We ran DFT (r2SCAN) on BiBr6CsSn (P312) and found that its ρ is 3.915 g/cc, its mean nearest-neighbour (NN) spacing is 2.979 Å, its a-axis length is 7.583 Å, its unit cell dimension c is 8.005 Å and its average distance from the Bi site to its 6 nearest neighbors is 2.882 Å.

We ran DFT (r2SCAN) on In2IrMg4Ni (P-6m2) and found that its ρ is 6.347 g/cc, its mean nearest-neighbour (NN) spacing is 2.689 Å, its a-axis length is 4.560 Å, its unit cell dimension c is 8.394 Å and its average distance from the Ni site to its 11 nearest neighbors is 2.861 Å.

When O11P4Ta2 (P-1) is calculated with DFT (r2SCAN), the ρ is 4.269 g/cc, the mean nearest-neighbour (NN) spacing is 1.696 Å, the a-axis length is 7.273 Å, the unit-cell edge length b is 7.279 Å, the unit cell dimension c is 9.858 Å and the average first-shell bond length around the P site is 1.822 Å.

When Cl6CrMn2 (C2/m) is calculated with r2SCAN+rVV10, the ρ is 3.088 g/cc, the mean nearest-neighbour (NN) spacing is 2.482 Å, the a-axis length is 6.467 Å, the unit-cell edge length b is 3.578 Å, the unit cell dimension c is 17.42 Å and the angle between the a and c axes of the conventional cell is 92.13 degrees.

When AsHfNiSi (P4/nmm) is calculated with DFT (PBEsol), the ρ is 9.402 g/cc, the mean nearest-neighbour (NN) spacing is 2.513 Å, the a-axis length is 3.645 Å, the unit cell dimension c is 9.043 Å and the average distance from the Ni site to its 8 nearest neighbors is 2.475 Å.

When Al3Ga2P5 (Cm) is calculated with hybrid DFT (HSE06), the ρ is 3.053 g/cc, the mean nearest-neighbour (NN) spacing is 2.366 Å, the a-axis length is 12.82 Å, the unit-cell edge length b is 3.865 Å, the unit cell dimension c is 9.467 Å and the angle between the a and c axes of the conventional cell is 119.5 degrees.

When Fe4Pd (C2/m) is calculated with DFT (r2SCAN), the ρ is 8.705 g/cc, the mean nearest-neighbour (NN) spacing is 2.509 Å, the a-axis length is 9.229 Å, the unit-cell edge length b is 2.953 Å, the unit cell dimension c is 6.527 Å and the angle between the a and c axes of the conventional cell is 135.0 degrees.

We ran DFT (r2SCAN) on TaSi2 (Cmcm) and found that its ρ is 8.796 g/cc, its mean nearest-neighbour (NN) spacing is 2.514 Å, its a-axis length is 3.536 Å, its unit-cell edge length b is 14.23 Å, its unit cell dimension c is 3.558 Å and its average distance from the Ta site to its 10 nearest neighbors is 2.707 Å. When TaSi2 (P6222) is measured, the density is 9.2 g/cm³.

We ran DFT (r2SCAN) on AuLaTe4Zn2 (P2/m) and found that its ρ is 7.266 g/cc, its mean nearest-neighbour (NN) spacing is 2.749 Å, its a-axis length is 7.178 Å, its unit-cell edge length b is 4.389 Å, its unit cell dimension c is 7.386 Å and its angle between the a and c axes of the conventional cell is 106.4 degrees.

When C6H14N2Te10 (P-1) (uniaxially strained by -2.4% along [100]) is calculated with rVV10, the ρ is 4.074 g/cc, the mean nearest-neighbour (NN) spacing is 1.523 Å, the shortest H nearest-neighbour distance is 1.100 Å, the maximum first-shell H–neighbour separation r_max is 1.713 Å and the average transverse strain is 0.679 %.

When Br2Ce2Ge (P-3m1) is calculated with rev-vdW-DF2, the ρ is 5.529 g/cc, the mean nearest-neighbour (NN) spacing is 2.988 Å, the a-axis length is 4.233 Å, the unit cell dimension c is 9.925 Å and the average distance from the Ce site to its 6 nearest neighbors is 2.994 Å.

We ran hybrid DFT (HSE06) on GeO8S2Sr (R-3m) and found that its ρ is 3.888 g/cc, its mean nearest-neighbour (NN) spacing is 1.638 Å, its a-axis length is 5.383 Å, its unit cell dimension c is 17.99 Å and its average distance from the Sr site to its 14 nearest neighbors is 2.977 Å.

We ran DFT (PBEsol) on LaOSn (P4/nmm) and found that its ρ is 6.688 g/cc, its mean nearest-neighbour (NN) spacing is 2.603 Å, its a-axis length is 4.039 Å, its unit cell dimension c is 8.331 Å and its average distance from the La site to its 4 nearest neighbors is 2.351 Å.

When Ag2Ta5W (P-4m2) is calculated with DFT (r2SCAN), the ρ is 15.56 g/cc, the mean nearest-neighbour (NN) spacing is 2.657 Å, the a-axis length is 5.196 Å, the unit cell dimension c is 5.156 Å and the average distance from the Ag site to its 12 nearest neighbors is 2.898 Å.

We ran DFT (PBEsol) on hexagonal close-packed Y and found that its ρ is 4.707 g/cc, its mean nearest-neighbour (NN) spacing is 3.484 Å, its a-axis length is 3.598 Å, its unit cell dimension c is 5.594 Å and its average first-shell bond length around the Y site is 3.484 Å. Measurements on Y (P63/mmc) find a density of 4.47 g/cm³ and a = 3.65 Å (hexagonal).

We ran DFT (PBEsol) on LaSn2Zn (P21/m) and found that its ρ is 7.246 g/cc, its mean nearest-neighbour (NN) spacing is 2.759 Å, its a-axis length is 4.453 Å, its unit-cell edge length b is 4.948 Å, its unit cell dimension c is 9.432 Å and its angle between the a and c axes of the conventional cell is 103.0 degrees.